We ran rev-vdW-DF2 on the decomposition of surface-bound MoF₂ to surface-bound MoF and F on Mo(110) already carrying 3.6 F adatoms per nm² (A = 1.12 nm²) (remark: this method puts whole depositions too far uphill) and found that its reaction energy E_rxn, non-interacting separate adsorbates is 0.24 eV.